{"formula": "Li₂AuP", "sg": "Cmcm, no. 63", "xc": "DFT-PBE", "heat of formation [eV/atom]": -0.60}
{"formula": "Zr3HfSe8", "sg": "R-3m", "xc": "DFT-PBEsol", "heat of formation [eV/atom]": -1.09}
{"formula": "LuScSi2O7", "sg": "C2/c", "xc": "DFT-PBEsol", "heat of formation [eV/atom]": -3.28}
{"formula": "SnSiO4", "sg": "P-3m1", "xc": "LAK", "heat of formation [eV/atom]": -2.06}
{"formula": "RuCo₂Ni₃Si₃", "sg": "Amm2, no. 38", "xc": "SevenNet-l3i5 (machine-learned potential)", "remark": "doubtful: it relaxed to a cell whose proportions differ from the given one's by over 8%", "heat of formation [eV/atom]": -0.52}
{"formula": "MnFeNi6", "sg": "P4/mmm", "xc": "vdW-DF", "remark": "doubtful: it includes the strain energy of another functional's geometry", "heat of formation [eV/atom]": -0.07}
{"formula": "ordered Li₀.₅Na₀.₅InSe₂", "sg": "I4̄, no. 82", "xc": "MACE-MPA-0+D3(BJ) (machine-learned potential)", "heat of formation [eV/atom]": -0.84}
{"formula": "WNbAl₆", "sg": "P4/mmm, no. 123", "xc": "DFT-PBE", "remark": "doubtful: it includes the strain energy of another functional's geometry", "heat of formation [eV/atom]": -0.27}